* Li3Ti8B18 in P-6m2: r2SCAN+rVV10 average surface energy γ_avg of the Wulff particle 1.09 J m-2, fractional area of the dominant set of symmetry-equivalent faces on the Wulff polyhedron 77 %, equilibrium crystal shape (ECS) flatness 7.88, Wulff shape elongation 1, Wulff crystal sphericity 0.51, ΔEf (5 nm particle) -0.816 eV per atom
* scandium sulfide Sc2S3 in C2/m, #12: r2SCAN average surface energy γ_avg of the Wulff particle 0.46 J m-2, fractional area of the dominant set of symmetry-equivalent faces on the Wulff polyhedron 45 %, equilibrium crystal shape (ECS) flatness 2.15, Wulff shape elongation 1.19, Wulff crystal sphericity 0.82, ΔEf (5 nm particle) -2.041 eV per atom
* calcium boride CaB2 in P6/mmm, #191, face: (0 0 1): r2SCAN+rVV10 (remark: with most of the surface rearranged) average surface energy γ_avg of the Wulff particle 1.15 J m-2, fractional area of the dominant set of symmetry-equivalent faces on the Wulff polyhedron 63 %, equilibrium crystal shape (ECS) flatness 1, Wulff shape elongation 1.54, Wulff crystal sphericity 0.93, ΔEf (5 nm particle) -0.113 eV per atom
* K2CaSi4O10 in P-1: r2SCAN+rVV10 average surface energy γ_avg of the Wulff particle 0.99 J m-2, fractional area of the dominant set of symmetry-equivalent faces on the Wulff polyhedron 24 %, equilibrium crystal shape (ECS) flatness 1.38, Wulff shape elongation 1.13, Wulff crystal sphericity 0.90, ΔEf (5 nm particle) -2.874 eV per atom
* CeZr3C2N2 in P2_1/m, #11: r2SCAN average surface energy γ_avg of the Wulff particle 1.19 J m-2, fractional area of the dominant set of symmetry-equivalent faces on the Wulff polyhedron 55 %, equilibrium crystal shape (ECS) flatness 1.6, Wulff shape elongation 1.01, Wulff crystal sphericity 0.78, ΔEf (5 nm particle) -1.260 eV per atom
* Hf3Zr7TlC9Sb in P3m1, #156: PBEsol average surface energy γ_avg of the Wulff particle 0.62 J m-2, fractional area of the dominant set of symmetry-equivalent faces on the Wulff polyhedron 84 %, equilibrium crystal shape (ECS) flatness 10.11, Wulff shape elongation 1
* Rb2Ga7Te in R-3m: r2SCAN+rVV10 average surface energy γ_avg of the Wulff particle 0.28 J m-2, fractional area of the dominant set of symmetry-equivalent faces on the Wulff polyhedron 61 %, equilibrium crystal shape (ECS) flatness 2.83, Wulff shape elongation 1, Wulff crystal sphericity 0.74, ΔEf (5 nm particle) -0.266 eV per atom
* double perovskite Sr2AlTaO6 in Fm-3m: r2SCAN (remark: with most of the surface rearranged) average surface energy γ_avg of the Wulff particle 1.47 J m-2, equilibrium crystal shape (ECS) flatness 1, Wulff shape elongation 1, Wulff crystal sphericity 0.96, ΔEf (5 nm particle) -3.237 eV per atom
* NiSiO3 in P2_1/c, #14: r2SCAN average surface energy γ_avg of the Wulff particle 1.29 J m-2, fractional area of the dominant set of symmetry-equivalent faces on the Wulff polyhedron 41 %, equilibrium crystal shape (ECS) flatness 1.16, Wulff shape elongation 1.28, Wulff crystal sphericity 0.91, ΔEf (5 nm particle) -2.153 eV per atom
* Na2Ba4C12H7 in P-3m1, #164: r2SCAN+rVV10 average surface energy γ_avg of the Wulff particle 0.68 J m-2, fractional area of the dominant set of symmetry-equivalent faces on the Wulff polyhedron 69 %, equilibrium crystal shape (ECS) flatness 4.34, Wulff shape elongation 1, Wulff crystal sphericity 0.66, ΔEf (5 nm particle) -0.198 eV per atom
* scandium magnesium chloride Sc4MgCl in P-6m2, #187, face: (0 0 1): r2SCAN+rVV10 average surface energy γ_avg of the Wulff particle 0.88 J m-2, fractional area of the dominant set of symmetry-equivalent faces on the Wulff polyhedron 40 %, equilibrium crystal shape (ECS) flatness 1.87, Wulff shape elongation 1, Wulff crystal sphericity 0.87, ΔEf (5 nm particle) -0.322 eV per atom
* Ti5Si2Te2 in Cmce: r2SCAN average surface energy γ_avg of the Wulff particle 0.57 J m-2, fractional area of the dominant set of symmetry-equivalent faces on the Wulff polyhedron 72 %, equilibrium crystal shape (ECS) flatness 4.79, Wulff shape elongation 1.03, Wulff crystal sphericity 0.62, ΔEf (5 nm particle) -0.662 eV per atom
* KPd2Ge in P63/mmc: r2SCAN average surface energy γ_avg of the Wulff particle 0.67 J m-2, fractional area of the dominant set of symmetry-equivalent faces on the Wulff polyhedron 34 %, equilibrium crystal shape (ECS) flatness 1.65, Wulff shape elongation 1, Wulff crystal sphericity 0.91, ΔEf (5 nm particle) -0.228 eV per atom
* monoclinic InGaO3: PBEsol average surface energy γ_avg of the Wulff particle 0.81 J m-2, fractional area of the dominant set of symmetry-equivalent faces on the Wulff polyhedron 48 %, equilibrium crystal shape (ECS) flatness 1.91, Wulff shape elongation 1.33, Wulff crystal sphericity 0.80, ΔEf (5 nm particle) -1.688 eV per atom
* La2WO6 in P21/c: r2SCAN+U average surface energy γ_avg of the Wulff particle 0.85 J m-2, fractional area of the dominant set of symmetry-equivalent faces on the Wulff polyhedron 16 %, equilibrium crystal shape (ECS) flatness 1.11, Wulff shape elongation 1.05, Wulff crystal sphericity 0.94, ΔEf (5 nm particle) -3.182 eV per atom
* AlB2-type YB2 in P6/mmm: r2SCAN+rVV10 average surface energy γ_avg of the Wulff particle 2.08 J m-2, equilibrium crystal shape (ECS) flatness 1, Wulff shape elongation 1.17, ΔEf (5 nm particle) -0.452 eV per atom
* Ti3Ge2Si2Se in I-4m2: r2SCAN average surface energy γ_avg of the Wulff particle 0.60 J m-2, fractional area of the dominant set of symmetry-equivalent faces on the Wulff polyhedron 66 %, equilibrium crystal shape (ECS) flatness 4.33, Wulff shape elongation 1, Wulff crystal sphericity 0.66, ΔEf (5 nm particle) -0.577 eV per atom
* Hf4Nb4TlSi8Sb4Te4 in Cmmm: r2SCAN+rVV10 average surface energy γ_avg of the Wulff particle 0.63 J m-2, fractional area of the dominant set of symmetry-equivalent faces on the Wulff polyhedron 68 %, equilibrium crystal shape (ECS) flatness 4.72, Wulff shape elongation 1.01, Wulff crystal sphericity 0.64, ΔEf (5 nm particle) -0.455 eV per atom
* Hf2TaC2Sb in P6_3/mmc, #194: r2SCAN average surface energy γ_avg of the Wulff particle 1.41 J m-2, fractional area of the dominant set of symmetry-equivalent faces on the Wulff polyhedron 54 %, equilibrium crystal shape (ECS) flatness 1.52, Wulff shape elongation 1, Wulff crystal sphericity 0.88, ΔEf (5 nm particle) -0.596 eV per atom
* Cu2MgSiS4 in I-42m, face: (0 0 1): r2SCAN+rVV10 (remark: with most of the surface rearranged) average surface energy γ_avg of the Wulff particle 0.77 J m-2, fractional area of the dominant set of symmetry-equivalent faces on the Wulff polyhedron 28 %, equilibrium crystal shape (ECS) flatness 1.31, Wulff shape elongation 1, Wulff crystal sphericity 0.95, ΔEf (5 nm particle) -0.734 eV per atom
* Ta49As6Se17 in Pmm2, #25: r2SCAN+rVV10 average surface energy γ_avg of the Wulff particle 0.79 J m-2, fractional area of the dominant set of symmetry-equivalent faces on the Wulff polyhedron 72 %, equilibrium crystal shape (ECS) flatness 4.92, Wulff shape elongation 1.01, Wulff crystal sphericity 0.60, ΔEf (5 nm particle) -0.291 eV per atom
* Co4NbTe4 in I4/m: r2SCAN average surface energy γ_avg of the Wulff particle 0.25 J m-2, fractional area of the dominant set of symmetry-equivalent faces on the Wulff polyhedron 88 %, equilibrium crystal shape (ECS) flatness 1, Wulff shape elongation 3.99, Wulff crystal sphericity 0.70, ΔEf (5 nm particle) -0.100 eV per atom
* potassium nickel germanide KNiGe in P4/nmm, #129: r2SCAN+rVV10 average surface energy γ_avg of the Wulff particle 0.32 J m-2, fractional area of the dominant set of symmetry-equivalent faces on the Wulff polyhedron 68 %, equilibrium crystal shape (ECS) flatness 4.43, Wulff shape elongation 1, Wulff crystal sphericity 0.66, ΔEf (5 nm particle) -0.082 eV per atom
* ordered CsTe0.5Se1.5 in P2_1/c, #14: r2SCAN+rVV10 average surface energy γ_avg of the Wulff particle 0.23 J m-2, fractional area of the dominant set of symmetry-equivalent faces on the Wulff polyhedron 19 %, equilibrium crystal shape (ECS) flatness 1.08, Wulff shape elongation 1.15, Wulff crystal sphericity 0.95, ΔEf (5 nm particle) -0.805 eV per atom
* TlY7N7 in P4/mmm: r2SCAN average surface energy γ_avg of the Wulff particle 0.47 J m-2, fractional area of the dominant set of symmetry-equivalent faces on the Wulff polyhedron 70 %, equilibrium crystal shape (ECS) flatness 4.77, Wulff shape elongation 1, Wulff crystal sphericity 0.61, ΔEf (5 nm particle) -1.652 eV per atom
* ordered Hg0.25Zn0.75 in P6_3/mmc, #194, face: (0 0 1): r2SCAN (remark: with most of the surface rearranged) average surface energy γ_avg of the Wulff particle 0.40 J m-2, equilibrium crystal shape (ECS) flatness 2.17, Wulff shape elongation 1, ΔEf (5 nm particle) 0.149 eV per atom, area fraction of {001} facets in the Wulff shape 42 %
* zirconium lead boride Zr5Pb2B8 in P-6m2, #187: r2SCAN average surface energy γ_avg of the Wulff particle 0.64 J m-2, fractional area of the dominant set of symmetry-equivalent faces on the Wulff polyhedron 81 %, equilibrium crystal shape (ECS) flatness 8, Wulff shape elongation 1, Wulff crystal sphericity 0.49
* B1 ScSb: r2SCAN+rVV10 average surface energy γ_avg of the Wulff particle 0.75 J m-2, fractional area of the dominant set of symmetry-equivalent faces on the Wulff polyhedron 100 %, equilibrium crystal shape (ECS) flatness 1, Wulff shape elongation 1, Wulff crystal sphericity 0.81, ΔEf (5 nm particle) -0.955 eV per atom
* thallium uranium oxide Tl2UO4 in I4/mmm, #139: r2SCAN average surface energy γ_avg of the Wulff particle 0.25 J m-2, fractional area of the dominant set of symmetry-equivalent faces on the Wulff polyhedron 65 %, equilibrium crystal shape (ECS) flatness 4.1, Wulff shape elongation 1, Wulff crystal sphericity 0.67, ΔEf (5 nm particle) -2.207 eV per atom
* titanium tin carbide Ti10Sn2C9 in P-3m1, #164, face: (0 1 8): r2SCAN average surface energy γ_avg of the Wulff particle 0.67 J m-2, fractional area of the dominant set of symmetry-equivalent faces on the Wulff polyhedron 70 %, equilibrium crystal shape (ECS) flatness 5.45, Wulff shape elongation 1, Wulff crystal sphericity 0.56, ΔEf (5 nm particle) -0.756 eV per atom
* terbium lutetium bromide TbLu3Br6 in P2/m, #10: r2SCAN+rVV10 average surface energy γ_avg of the Wulff particle 0.17 J m-2, fractional area of the dominant set of symmetry-equivalent faces on the Wulff polyhedron 39 %, equilibrium crystal shape (ECS) flatness 1.1, Wulff shape elongation 5.79, Wulff crystal sphericity 0.66, ΔEf (5 nm particle) -1.589 eV per atom
* bismuth indium sulfide Bi3InS6 in Ia-3, #206: r2SCAN+rVV10 average surface energy γ_avg of the Wulff particle 0.40 J m-2, equilibrium crystal shape (ECS) flatness 1, Wulff shape elongation 1, Wulff crystal sphericity 0.94, ΔEf (5 nm particle) -0.392 eV per atom